At the HSE06 level, Cd on the Mg site in As2LaMgNi2 in C2/m, #12 (1-in-4 replacement) shows a density of states within about 0.4 eV of the Fermi level of 0.368 states/eV per atom.